SrZn₁₂ (Ima2) by r2SCAN -> net magnetic moment 0.00 μB per atom
BaSrPd2B2N2 (P4/nmm) by r2SCAN -> net magnetic moment 0.00 μB per atom
BaRh₄Si₃ (P4/mmm) by r2SCAN -> net magnetic moment 0.00 μB per atom
In₃LuO₆ (Ia3̄) by HSE06 -> net magnetic moment 0.00 μB per atom
BaO₃Zr (I4/mcm) by HSEsol -> net magnetic moment 0.00 μB per atom
AsNb₃S₆ (P6₃/mcm) by r2SCAN -> net magnetic moment 0.00 μB per atom
F₆Mn₂Sr (P3̄1m) by HSE06 -> net magnetic moment 1.11 μB per atom
MgN₅Ta₂Y (Cmcm) by HSE06 -> net magnetic moment 0.00 μB per atom